Simulation summary

We ran HSE06 with spin-orbit coupling on cubic Zn4Sn5Bi6Te (F-43m) and found that its band gap by HSE06 with spin-orbit coupling is 0.00 eV and its inversion energy by HSE06 (negative if inverted) is -0.33 eV.

When a (0001) slab of hexagonal Ru3B (P6_322) is calculated with DFT (r2SCAN), the surface energy is 2.01 J/m².

We ran r2SCAN+rVV10 on tetragonal aluminium thiophosphate (P-42c) and found that its bulk modulus is 20 GPa.

We ran DFT (r2SCAN) on triclinic Zn9Fe3N8 (P-1) and found that its net magnetic moment is 0.00 μB per atom.

When monoclinic Li2MgAs2 (C2/m) is calculated with r2SCAN+rVV10, the density is 3.62 g/cm³, the cohesive energy is 2.89 eV/atom and the states at Fermi level is 0.012 per eV per atom.

We ran DFT (PBEsol) on hexagonal Sc3Co3Ge2As (P-62m) and found that its volume is 14.7 Å³ per atom.

We ran DFT (r2SCAN) on a (10-1) slab of monoclinic ordered Rb0.5Li0.5NO3 (P2_1) and found that its surface energy is 0.06 J/m².

We ran DFT (r2SCAN) on MoCu6 (R-3) and found that its largest atomic moment is 0.40 μB, its magnetisation is 0.08 T, its size of the spin polarisation at Fermi level is 20 % and its lead of parallel spins over the best other order is 8 meV per magnetic atom.